DFT results

When 33R-SiC in R3m (+3% biaxial strain in the (0001) plane) is calculated with SG4, the energy relative to the unstrained cell is 32.50 meV/atom and the mean in-plane stress, positive in tension is 16.04 GPa.